First-principles data

vacuum-separated Hf<sub>0.5</sub>Zr<sub>0.5</sub>O<sub>2</sub> (001) slab containing 6 cation layers and constructed from the monoclinic structure (space group P21/c), interleaved Hf and Zr planes, top and bottom surfaces each with 1 HF adsorbed per 27 Å² cell; r²SCAN+rVV10 (remark: not checked against measurements); surface stress along the 5.11 Å cell edge (tensile positive) 0.63 N/m; surface stress f<sub>⊥</sub> (perpendicular to the 5.11 Å cell edge, positive for tension) 2.13 N/m; magnitude of the surface stress f<sub>xy</sub> (x along the 5.11 Å cell edge) 0.99 N/m